Calculated properties

## InGaZnO4 with an amorphous structure, In atom (with a share of the trapped electrons; neighbours O at 2.11, 2.12, 2.26 and 2.41 Å; nearest metal Ga at 2.64 Å; 4.52 Å from the defect) at interstitial H (charge -1; as a hydroxyl; nearest metals Ga at 2.4 Å, Zn at 2.6 Å, In at 2.8 Å, Ga at 3.1 Å and Zn at 3.3 Å)
r2SCAN ΔSCF results
remark: not checked against measurements; a learned potential made the glass; metals trap two of the electrons, and in HSE06 such forms are almost never as stable as charge +1; includes a lasting rearrangement of the glass; without the cell's charged background, about 0.2 eV higher per unit of positive charge
ΔE_B(In 3d) with respect to the pristine-film In average: -0.30 eV